Computed values

Calculations on Ni₂AgIn₄ [R3̄m] with DFT (PBEsol) (remark: without LO-TO splitting) yield a highest optical phonon frequency at Γ of 195 cm⁻¹.